Calculated properties

compound, space group, system, theory, remark, "lattice thermal conductivity κ_L (300 K, 1e17 defects/cm³) [W m-1 K-1]", phononic thermal conductivity at 300 K with 1 × 10¹⁸ defects per cubic centimeter [W m-1 K-1], lattice thermal conductivity at 300 K for a defect concentration of 1 × 10¹⁹ cm⁻³ [W m-1 K-1], lattice thermal conductivity (LTC) with 1 × 10^20 defects/cm^3 at T = 300 K [W m-1 K-1]
3C-silicon carbide, F-43m, "As interstitial, +1 charge state with 2 unpaired e⁻, excluding scattering by free carriers", HSE06 (partly with r2SCAN force constants) + T-matrix and Boltzmann transport, "the same calculation in r2SCAN missed its lab check on dopants that give free carriers; the defect's scattering is probably a little low; leaves out scattering by the defect's spin or reorientation; may not be converged in the phonon mesh; rough, as a distortion around the defect is nearly unstable", 534, 487, 338, 150